1. pristine W(110), reaction SiH3(NSi2H6) → Si3NH7* + H* + H* (in which further bonds part too), 1.13 nm² of surface per supercell: rev-vdW-DF2//r2SCAN+rVV10 (remark: not checked against measurements; other bonds change too; the path is probably at a poor site) final-state energy with products adsorbed, relative to reactants at infinite separation -4.85 eV
2. reaction Ru(EtCp)* → Ru(cyclo[C(CHCH3)CHCHCHCH])* + H* on Ru(0001): rev-vdW-DF2 (remark: this method puts whole depositions too far uphill) ΔrE for separately adsorbed species -0.16 eV
3. CH₃CCHCCH₂(a) → CH₂CCHCCH₂(a) + H(a) on RhAl(110)-Al/Rh: RPBE//rev-vdW-DF2 (remark: not checked against measurements) ΔrE for separately adsorbed species -0.01 eV
4. CH₃NH₂(a) → CH₃NH(a) + H(a) on TiN(100)-N/Ti: r2SCAN+rVV10//rev-vdW-DF2 (remark: not checked against measurements) ΔrE for separately adsorbed species 0.56 eV
5. bare Mo(110), reaction Mo(NtBu)2(NMe2)2 → Mo(NtBu)(NMe2)2* + NtBu* (Mo(NtBu)2(NMe2)2 = bis(tert-butylimido)bis(dimethylamido)molybdenum) at a full inhibitor layer of acetic acid (bound by AcOH → C2H3O* + O* + ½ H2; 3.9 per nm²), 1.54 nm² cell: rev-vdW-DF2//r2SCAN+rVV10 (remark: not checked against measurements; the inhibitors move aside, over an unknown barrier) final-state energy with products adsorbed, relative to reactants at infinite separation -0.45 eV
6. acetylacetonate-loss step Al(C5H7O2)Cl₂* → AlCl₂* + C5H7O2* on CoAl(110) (mixed Al/Co termination), acac: acetylacetonate: rev-vdW-DF2 (remark: this method puts whole depositions too far uphill) ΔrE for separately adsorbed species 0.67 eV
7. SiHN(CH₃)₂* ⟶ SiN(CH₃)₂* + H* dissociation on the mixed Ru/Si-terminated (110) facet of RuSi (CsCl type): optB88-vdW//rev-vdW-DF2 (remark: not checked against measurements) ΔrE for separately adsorbed species 0.17 eV
8. compacted amorphous SiO₂, reaction Si-O + H2O → Si-OH + H-O of one molecule with one Si-O bond, averaged over 3 representative bonds: r2SCAN on r2SCAN+rVV10 geometries (remark: the same calculation in r2SCAN+rVV10 missed its lab check on reaction energies; the glass is a bond-switching model; at some sites the attacked bond doesn't fully break) reaction energy relative to the gas-phase molecule and the pristine glass (negative = exothermic) 1.06 eV